Simulation summary

When orthorhombic Tl2BaI4 (Cmmm, #65) is calculated with r2SCAN+rVV10, the average QTAIM atomic volume of Tl is 33.5 Å^3, the average QTAIM atomic volume of Ba is 29.7 Å^3 and the average QTAIM atomic volume of I is 55.4 Å^3.
We ran DFT-r2SCAN on Ho2Fe2Si2C (C2/m) and found that its average QTAIM atomic volume of Ho is 15.3 Å^3, its average QTAIM atomic volume of Fe is 13.2 Å^3, its average QTAIM atomic volume of Si is 18.9 Å^3 and its average QTAIM atomic volume of C is 12.8 Å^3.
When triclinic NiSi4P4 (P1, #1) is calculated with DFT-r2SCAN, the average QTAIM atomic volume of Ni is 13.8 Å^3, the average QTAIM atomic volume of Si is 10.9 Å^3 and the average QTAIM atomic volume of P is 23.7 Å^3.
We ran DFT-r2SCAN on orthorhombic K2PtO2 (Immm, #71) and found that its average QTAIM atomic volume of K is 17.5 Å^3, its average QTAIM atomic volume of Pt is 20.2 Å^3 and its average QTAIM atomic volume of O is 13.4 Å^3.
We ran r2SCAN+rVV10 on tetragonal Al2Te5 (I4/m, #87) and found that its average QTAIM atomic volume of Al is 8.3 Å^3 and its average QTAIM atomic volume of Te is 41.2 Å^3.
We ran DFT-r2SCAN on Y5Ni6In11 (Cmmm) and found that its average QTAIM atomic volume of Y is 16.7 Å^3, its average QTAIM atomic volume of Ni is 17.5 Å^3 and its average QTAIM atomic volume of In is 23.5 Å^3.
We ran r2SCAN+rVV10 on monoclinic Pt2GeO6 (C2/m, #12) and found that its average QTAIM atomic volume of Pt is 12.8 Å^3, its average QTAIM atomic volume of Ge is 6.8 Å^3 and its average QTAIM atomic volume of O is 11.7 Å^3.
When triclinic Tl3S5 (P-1, #2) is calculated with r2SCAN+rVV10, the average QTAIM atomic volume of Tl is 29.6 Å^3 and the average QTAIM atomic volume of S is 24.4 Å^3.